Simulation summary

Crystal	Symmetry	Method	Result
NbWTe4	Cm	r2SCAN+rVV10	average Bader charge of Nb 1.13 e; average Bader charge of W 0.57 e; average Bader charge of Te -0.42 e
Mn$_{2}$Ti$_{3}$O$_{8}$	C2/m	r2SCAN+U	average Bader charge of Mn 1.59 e; average Bader charge of Ti 2.35 e; average Bader charge of O -1.28 e
Ca2PtCu3Sn4	P-4m2	r2SCAN meta-GGA	average Bader charge of Ca 1.44 e; average Bader charge of Pt -1.28 e; average Bader charge of Cu -0.41 e; average Bader charge of Sn -0.09 e
Ni$_{7}$SnSb$_{2}$	I4/mmm	r2SCAN meta-GGA	average Bader charge of Ni -0.14 e; average Bader charge of Sn 0.55 e; average Bader charge of Sb 0.21 e